Computed values

C3 Nb2 Zr1 in P-3m1 was studied in r2SCAN, where its ρ(300 K) equals 28.6 μΩ·cm.